Calculations on the transition state of the gas-phase abstraction Pt(CH3)2(cod) + NH2 → Pt(cyclo[CH2CH2CHCHCH2CHCHCH])(CH3)2 + NH3 (doublet path; cod: 1,5-cyclooctadiene) with ωB97X-D3(BJ) yield a magnitude of the imaginary frequency of 1563 cm-1, a total Hirshfeld charge on the first reactant's atoms of 0.06 e and a net spin population on the first reactant's atoms of 0.42. Calculations on Si3H8* → SiH3SiH2SiH2* + H* on the Ni-terminated δ-Ni2Si(100) surface (b < a < c setting) with 13.4 Si/nm² preadsorbed (in-plane cell area 1.05 nm²) with rev-vdW-DF2 (remark: this method missed its lab check on clean surfaces' barriers; the surface itself rearranges) yield an activation barrier from the adsorbed reactant of 0.57 eV, a reverse activation barrier from the separately adsorbed products of 1.91 eV and an energy of the transition state relative to the gas-phase reactant of -0.05 eV. With r2SCAN+rVV10, we obtain for the reaction SiH(NMe2)3 → SiH(NMe2)2* + NMe2* (dissociative adsorption) on bare Si(100), with buckled dimers (p(2×2)) (1.18 nm² cell) (remark: other bonds change too) a zero-point correction to the reaction energy (from the separated reactants to the product) of -0.03 eV. Calculations on cyclo[C(O)CCHCHCHCCHCH]* → CHCHCCHCHCHCCO* on Rh(100) with harmonic transition-state theory on RPBE//rev-vdW-DF2 yield a log10 of the forward rate constant in s⁻¹ (200 °C) of 6.6, a log10 of the forward rate constant in s⁻¹ (300 °C) of 7.8, a log10 of the forward rate constant in s⁻¹ (400 °C) of 8.7 and a log10 of the backward rate constant in s⁻¹ (300 °C) of -4.3. Calculations on a nearest-neighbor V_P–Si_Ga pair in zincblende gallium(III) phosphide (space group F-43m) (charge -1, spin 1/2, about C1 symmetry, nucleus: P with 4 Ga at 2.35 to 2.40 Å, 2.4 Å from the atom with the most spin, mean of 2 alike) with hybrid DFT (HSE06) (remark: a lower, rearranged state exists) yield a net spin on the atom (in its Voronoi cell) of 0.042 electrons, a net s spin on the atom (in its PAW sphere) of 0.005 electrons, a net p spin on the atom (in its PAW sphere) of 0.018 electrons and a net d spin on the atom (in its PAW sphere) of 0.002 electrons. Calculations on gaseous BH(tBu)2 (name: bis(tert-butyl)borane) with r2SCAN-D4//ωB97X-D3(BJ) yield an adiabatic ionization energy of 8.41 eV. Calculations on Mn diffusion along the coincidence interface of Cu(111) with β-Si3N4(0001) (matched at 9:1 surface cells, rotated by 0°, Si3N4 strained by -0.3% and -0.3%) with DFT-PBEsol (remark: the same calculation in r2SCAN missed its lab check; an idealized interface) yield an energy of the pair of substitutional Mn and a vacancy on Cu sites above the most stable state of Mn there of 0.79 eV and an energy of the Mn interstitial or interstitialcy above the most stable state of Mn there of 0.50 eV. Calculations on the aqueous cleavage of the Si-N bond of Si(OSiH3)2(NH2)-NHSiH3 (a cluster model of silicon oxynitride) by HO2⁻ (keeping its O-O bond) (microsolvated by 3 extra waters, 1 mol/L etchant, associative route) with ωB97M-V/C-PCM//B3LYP-D4 (remark: this method missed its lab check; the change with temperature is unreliable; probably overstates the barrier, as another protonated group would leave first; ωB97M-V's Si-N barriers are far below those from measured etch rates) yield a log10 of the Eyring rate per bond in s⁻¹ (80 °C, 1 mol/L of etchant) of 5.3.